Computed values

rock salt Zn0.67Mg0.33O with S on 8.33% of the anion sites, relaxed lattice parameters and positions (zero stress), one Zn$_{32}$Mg$_{16}$O$_{44}$S$_{4}$ SQS, no configurational averaging; r2SCAN+rVV10; volume/cation: 20.16 Å^3
barium-doped Hf$_{0.5}$Zr$_{0.5}$O$_{2}$ in the polar Pca2_1 phase, Ba on 3.12% of cation sites with compensating V_O on 1.56% of O sites, Zr$_{16}$Hf$_{15}$BaO$_{63}$ SQS supercell, one configuration, matched to the polar phase's (111) plane at +2% biaxial strain, own lowest-energy orientation; r2SCAN+rVV10; volume/cation: 34.60 Å^3; mean in-plane stress (tensile positive): 6.1 GPa